Calculated properties

Q: What does LAK on r2SCAN geometries give for Sn-doped GaN (P63mc, 6.25% of Ga sites substituted, 2.7×10²¹ cm⁻³) (without spin-orbit coupling, periodic arrangement of neutral dopant atoms, undoped bulk r2SCAN cell dimensions) (remark: the same calculation in HSE06 missed its lab check)?
A: The optical effective mass for E ∥ c (pure host, rigid bands, equal electron count) is 0.583 m0 and the rigid-band optical mass m*_opt perpendicular to c of the undoped crystal at matched electron density is 0.649 m0.

Task: estimate the r²SCAN result for Si3Ge (P-4m2) with P on 4.17% of the Si sites (1.5×10²¹ cm⁻³) (ordered alloy, periodic array of neutral dopants, site beside 4 Si, at the undoped r2SCAN lattice, site symmetry -42m, no spin-orbit coupling) (remark: the same calculation in HSE06 missed its lab check; another form is close in energy, and other methods may prefer it).
Answer: optical effective mass for E ∥ c (pure host, rigid bands, equal electron count) 0.491 m0 and rigid-band optical mass m*_opt perpendicular to c of the undoped crystal at matched electron density 0.447 m0